Formula; System; Theory; Remark; Reaction energy with the products still adsorbed, referenced to the separated reactants [eV]
methylated amorphous SiO2 (a model of SiOCH), with 2.8 Si-CH3 and 1.4 OH per nm²; "reaction RuCpEt(CO)2 → Ru(C5H5)Et(CO)* + CO (RuCpEt(CO)2 = dicarbonyl(cyclopentadienyl)(ethyl)ruthenium) at a full inhibitor layer of (dimethylamino)trimethylsilane (bound by SiMe3(NMe2) + H* → SiC3H9* + C2H7N; 0.7 per nm²), 1.45 nm² cell"; r2SCAN+rVV10; "not checked against measurements; one patch of a glass that a learned potential made; the slab may have a lower form"; 1.51